PBE+D3 predicts that GaAl3N2As2 (space group R3m) has a density of states within about 0.2 eV of the Fermi energy of 0.161 states/eV per atom.
PBE gives hcp Cs a density of states within about 0.2 eV of the Fermi energy of 1.248 states/eV per atom, an average Fermi velocity of 5.295 10⁵ m/s and a structural energy difference ΔE relative to the bcc phase of 2.27 meV atom⁻¹.
PBE predicts that SnGe3 (space group R3m) (+1.5% shear strain between [0001] and [1-100]) has a density of states within about 0.2 eV of the Fermi energy of 0.080 states/eV per atom, an energy relative to the unstrained structure of 0.579 meV atom⁻¹ and a shearing stress of 0.453 GPa.
r²SCAN predicts that Sn7Ge (space group P-43m) (+1.5% biaxial strain in the (110) plane, other dimensions held) has a density of states within about 0.2 eV of the Fermi energy of 0.068 states/eV per atom.
PBEsol predicts that EuB6 (space group Pm-3m) (remark: doubtful) has a density of states within about 0.2 eV of the Fermi energy of 0.361 states/eV per atom and a spin polarization near EF of 85.86 %.
LDA predicts that NbS (space group P-6m2) has a density of states within about 0.2 eV of the Fermi energy of 0.625 states/eV per atom and an average Fermi velocity of 5.629 10⁵ m/s.
r²SCAN predicts that VPtNi (space group Pmmm) (-3% biaxial strain in the (001) plane) has a density of states within about 0.2 eV of the Fermi energy of 0.694 states/eV per atom.
optB88-vdW predicts that NiAs-type PtSn (space group P63/mmc) (-3% uniaxial strain along [11-20], other dimensions held) has a density of states within about 0.2 eV of the Fermi energy of 0.397 states/eV per atom, an average Fermi velocity of 9.095 10⁵ m/s, an energy relative to the unstrained structure of 9.865 meV atom⁻¹ and a σ_uniaxial (tensile > 0) of -4.981 GPa.
r²SCAN gives Th2Cu (space group I4/mcm) a density of states within about 0.2 eV of the Fermi energy of 1.059 states/eV per atom.
PBEsol predicts that Pb2HfNbO6 (space group P4/mmm) (+1.5% biaxial strain in the (100) plane) (remark: doubtful) has a density of states within about 0.2 eV of the Fermi energy of 0.343 states/eV per atom.
PBEsol gives Ti4MoC5 (space group R-3m) (+1.5% uniaxial strain along [0001]) a density of states within about 0.2 eV of the Fermi energy of 0.242 states/eV per atom.
optB88-vdW predicts that AuAgSc2 (space group Fm-3m) has a density of states within about 0.2 eV of the Fermi energy of 0.805 states/eV per atom, an average Fermi velocity of 3.757 10⁵ m/s, a Hill shear modulus of 34.56 GPa, a modulus of elasticity (Hill average) of 92.87 GPa, a stiffness matrix element C11 of 128.5 GPa and a stiffness matrix element C12 of 84.02 GPa.
LDA gives Au2CdSnTe4 (space group I-42m) (at 1 GPa) a density of states within about 0.2 eV of the Fermi energy of 0.136 states/eV per atom.
LAK predicts that Ta3NbC4 (space group P4/mmm) has a density of states within about 0.2 eV of the Fermi energy of 0.311 states/eV per atom.
PBE gives Pb2TiNbO6 (space group P4/mmm) (-0.75% biaxial strain in the (001) plane) a density of states within about 0.2 eV of the Fermi energy of 0.249 states/eV per atom, an energy relative to the unstrained structure of 1.725 meV atom⁻¹ and a half-trace of the in-plane stress tensor (compression negative) of -2.573 GPa.
r²SCAN predicts that Ti3HfCN3 (space group R3m) (+4.5% biaxial strain in the (0001) plane, other dimensions held) has a density of states within about 0.2 eV of the Fermi energy of 0.399 states/eV per atom, an energy relative to the unstrained structure of 75.21 meV atom⁻¹ and a half-trace of the in-plane stress tensor (compression negative) of 23.74 GPa.
PBEsol predicts that SbAl2PAs2 (space group I-4m2) (at 2 GPa) has a density of states within about 0.2 eV of the Fermi energy of 0.360 states/eV per atom.
PBE predicts that Zr2Ti3N5 (space group I4/mmm) (+1.5% biaxial strain in the (001) plane) has a density of states within about 0.2 eV of the Fermi energy of 0.451 states/eV per atom, an energy relative to the unstrained structure of 8.727 meV atom⁻¹ and a half-trace of the in-plane stress tensor (compression negative) of 8.068 GPa.
AM05 predicts that Fe3Co2Mn (space group P-3m1) (+1% biaxial strain in the (10-10) plane) has a density of states within about 0.2 eV of the Fermi energy of 1.024 states/eV per atom, a spin polarization near EF of 31.01 % and a max. atomic spin moment ms of 2.577 Bohr magnetons.
r²SCAN predicts that a sheet of Zr2VWSe8 (remark: not the ground state) has a density of states within about 0.2 eV of the Fermi energy of 0.459 states/eV per atom and a spin polarization near EF of 40.56 %.
PBEsol gives W7Mo (space group P-4m2) (+3% uniaxial strain along [110], other dimensions held) a density of states within about 0.2 eV of the Fermi energy of 0.353 states/eV per atom, an energy relative to the unstrained structure of 20.16 meV atom⁻¹ and a σ_uniaxial (tensile > 0) of 13.22 GPa.
r²SCAN predicts that IrRhPt6 (space group P-6m2) (-1.2% biaxial strain in the (0001) plane) has a density of states within about 0.2 eV of the Fermi energy of 1.600 states/eV per atom, an energy relative to the unstrained structure of 6.360 meV atom⁻¹ and a half-trace of the in-plane stress tensor (compression negative) of -6.319 GPa.
r²SCAN predicts that Hf2TiCN2 (space group P-3m1) has a density of states within about 0.2 eV of the Fermi energy of 0.330 states/eV per atom.
PBE gives TaReS2Te2 (space group P-6m2) a density of states within about 0.2 eV of the Fermi energy of 1.036 states/eV per atom.
SCC-DFTB (tight binding) gives hcp Ag (space group P63/mmc) (+1.5% biaxial strain in the (11-20) plane, other dimensions held) a density of states within about 0.2 eV of the Fermi energy of 0.359 states/eV per atom, an average Fermi velocity of 11.11 10⁵ m/s, an energy relative to the unstrained structure of 6.087 meV atom⁻¹ and a half-trace of the in-plane stress tensor (compression negative) of 3.194 GPa.
PBE predicts that InNaO (space group P4/mmm) (-0.75% biaxial strain in the (001) plane) has a density of states within about 0.2 eV of the Fermi energy of 0.220 states/eV per atom, an average Fermi velocity of 5.356 10⁵ m/s, an energy relative to the unstrained structure of 0.650 meV atom⁻¹ and a half-trace of the in-plane stress tensor (compression negative) of -0.609 GPa.
LDA gives SbVSe4 (space group P-6m2) a density of states within about 0.2 eV of the Fermi energy of 0.460 states/eV per atom, a spin polarization near EF of -26.97 % and a max. atomic spin moment ms of 1.132 Bohr magnetons.
r²SCAN predicts that BaAl4 (space group I4/mmm) (+4.5% biaxial strain in the (001) plane) has a density of states within about 0.2 eV of the Fermi energy of 0.320 states/eV per atom, an energy relative to the unstrained structure of 25.33 meV atom⁻¹ and a half-trace of the in-plane stress tensor (compression negative) of 3.416 GPa.
BLYP predicts that CuIn2SnO6 (space group P-6m2) has a density of states within about 0.2 eV of the Fermi energy of 0.519 states/eV per atom and a max. atomic spin moment ms of 0.000 Bohr magnetons.
PBE+D3(BJ) gives Se (space group Pbam) a density of states within about 0.2 eV of the Fermi energy of 0.489 states/eV per atom, a Hill shear modulus of 17.72 GPa, a modulus of elasticity (Hill average) of 48.16 GPa and a ΔE (vs. P3221 phase) of 101.9 meV atom⁻¹. When Se (amorphous) is measured, the shear modulus is 3.76 GPa (ultrasonic sound velocity) and the Young's modulus is 10 GPa.
r²SCAN predicts that Si5C3Ge2 (space group Imm2) (at 1.5 GPa) has a density of states within about 0.2 eV of the Fermi energy of 0.161 states/eV per atom.
SCAN gives MgY2C2 (space group P-6m2) (remark: doubtful) a density of states within about 0.2 eV of the Fermi energy of 0.061 states/eV per atom.